When a surface In atom (bonded to 3 P, and to N of the adsorbate; 0.3 Å below the adsorbate-free surface's top heavy atom; one of 2 alike) beside the adsorbed product of the step N2H4 → NHNH2* + H* (N2H4 dissociates at a bond to H) on bare InP(110) (coverage 0.68 per nm²) is calculated with r2SCAN on r2SCAN+rVV10 geometries (remark: the product may have lower forms), the Bader charge of In (ground state) is 1.09 e, the Bader charge of In (with the core hole, counting its charge) is 1.28 e and the range of the initial-state In 3d5/2 shifts over the like atoms (highest less lowest) is 0.17 eV.